First-principles data

With r2SCAN, we obtain for NaNiIO6 (#149) an electron-polaron mass m_pol of 7.9 m0 and a hole polaron effective mass of 13 m0.

With r2SCAN, we obtain for Tl3ThF7 (#63) an electron-polaron mass m_pol of 1.7 m0 and a Fröhlich coupling constant α for holes of 9.43.

With r2SCAN, we obtain for CuAl3P2Se2 (P-4m2) an electron-polaron mass m_pol of 0.50 m0 and a hole polaron effective mass of 1.3 m0.

With r2SCAN, we obtain for Sc3GaO6 (#148) an electron-polaron mass m_pol of 12 m0.

With r2SCAN+rVV10 and r2SCAN, we obtain for TlLuSe2 (#166) an electron-polaron mass m_pol of 1.6 m0.

With r2SCAN, we obtain for CsSbO2 (#15) an electron-polaron mass m_pol of 2.5 m0.

Calculations on NaN3 (#12) with r2SCAN yield an electron-polaron mass m_pol of 4.2 m0.

With r2SCAN+rVV10 and r2SCAN, we obtain for Cs2LiNbS4 (#2) an electron-polaron mass m_pol of 8.0 m0.